Simulation summary

tetragonal (P42/nmc) Hf0.5Zr0.5O2 with Y on 6.25% of the cation sites and Ta on 6.25% of the cation sites, stress-free, one quasi-random Hf14Zr14Y2Ta2O64 cell by LDA (remark: the same calculation in r2SCAN+rVV10 missed its lab check; linear only in small fields) -> mean static permittivity (at fixed strain) 49.1, lowest principal static permittivity (at fixed strain) 23.5, middle principal static permittivity (at fixed strain) 56.7, highest principal static permittivity (at fixed strain) 67.1
tetragonal (P42/nmc) ZrO2 with Ti on 12.5% of the cation sites, clamped to the polar phase's (111) plane at -2% biaxial strain, in its own lowest orientation, one quasi-random Zr28Ti4O64 cell by r2SCAN (remark: the same calculation in r2SCAN+rVV10 missed its lab check; the tetragonal cell is distorted, and is tetragonal only on average) -> mean static permittivity (at fixed strain) 49.8, static permittivity normal to the film (at fixed strain, with its fourfold axis at about 55° to the film's normal) 57.6, lowest principal static permittivity (at fixed strain) 19.9, middle principal static permittivity (at fixed strain) 52.3, highest principal static permittivity (at fixed strain) 77.2
monoclinic (P21/c) Hf0.5Zr0.5O2 with Ga on 12.5% of the cation sites and Ta on 12.5% of the cation sites, stress-free, one quasi-random Hf12Zr12Ga4Ta4O64 cell by LDA -> mean static permittivity (at fixed strain) 19.7, lowest principal static permittivity (at fixed strain) 16.5, middle principal static permittivity (at fixed strain) 20.5, highest principal static permittivity (at fixed strain) 22.1
monoclinic (P21/c) ZrO2 with V on 12.5% of the cation sites and N on 6.25% of the anion sites, stress-free, one quasi-random Zr28V4O60N4 cell by HSE06 -> mean static permittivity (at fixed strain) 20.8, lowest principal static permittivity (at fixed strain) 17.4, middle principal static permittivity (at fixed strain) 21.8, highest principal static permittivity (at fixed strain) 23.2